With PET-OMAD-S (machine-learned potential), we obtain for SrAuZn₃ (space group #107) a Hill-averaged shear modulus GH of 17.41 GPa, a Young's modulus E in the Hill approximation of 47.71 GPa, a stiffness matrix element C11 of 77.13 GPa, a stiffness matrix element C12 of 43.96 GPa, a stiffness matrix element C13 of 57.95 GPa and a stiffness matrix element C33 of 87.01 GPa.
With PBEsol, we obtain for K₂Sr₂AsP (space group #115) a Hill-averaged shear modulus GH of 14.02 GPa, a Young's modulus E in the Hill approximation of 36.05 GPa, a stiffness matrix element C11 of 45.66 GPa, a stiffness matrix element C12 of 23.50 GPa and a stiffness matrix element C13 of 14.67 GPa.
With PBEsol, we obtain for Sn2GeSi7 (space group R3m) a Hill-averaged shear modulus GH of 44.52 GPa, a Young's modulus E in the Hill approximation of 111.3 GPa, a stiffness matrix element C11 of 134.7 GPa, a stiffness matrix element C12 of 47.60 GPa, a stiffness matrix element C13 of 36.44 GPa and a stiffness matrix element C33 of 158.4 GPa.
Calculations on Al3PAs2 (space group Imm2) with PET-OMAD-S (machine-learned potential) yield a Hill-averaged shear modulus GH of 37.41 GPa, a Young's modulus E in the Hill approximation of 95.68 GPa, a Hill-averaged Poisson ratio of 0.279, a HV (empirical estimate) of 5.649 GPa, an aggregate compressional wave velocity VP of 6.090 km/s and an isotropic aggregate VS of 3.373 km/s.
Calculations on MgNb₂Rh₃ (space group #123) with HSE06 yield a Hill-averaged shear modulus GH of 52.39 GPa, a Young's modulus E in the Hill approximation of 143.1 GPa, a stiffness matrix element C11 of 211.1 GPa, a stiffness matrix element C12 of 175.6 GPa, a stiffness matrix element C13 of 142.9 GPa and a stiffness matrix element C33 of 260.8 GPa.
Calculations on Ba₂VO₄ (space group #139) with HSE06 yield a Hill-averaged shear modulus GH of 53.08 GPa, a Young's modulus E in the Hill approximation of 135.1 GPa, a stiffness matrix element C11 of 193.3 GPa, a stiffness matrix element C12 of 60.20 GPa, a stiffness matrix element C13 of 58.95 GPa and a stiffness matrix element C33 of 152.8 GPa.
Calculations on In4GaSb5 (space group I-4) with PET-OMat-S (machine-learned potential) yield a Hill-averaged shear modulus GH of 18.59 GPa, a Young's modulus E in the Hill approximation of 47.91 GPa, a stiffness matrix element C11 of 58.01 GPa, a stiffness matrix element C12 of 25.03 GPa, a stiffness matrix element C13 of 30.01 GPa and a stiffness matrix element C33 of 53.82 GPa.
With EAM (force field), we obtain for Ag3Co (space group I4/mmm) (remark: not the ground state) a Hill-averaged shear modulus GH of 43.90 GPa, a Young's modulus E in the Hill approximation of 118.0 GPa, a stiffness matrix element C11 of 156.5 GPa, a stiffness matrix element C12 of 113.1 GPa, a stiffness matrix element C13 of 108.4 GPa and a stiffness matrix element C33 of 160.8 GPa.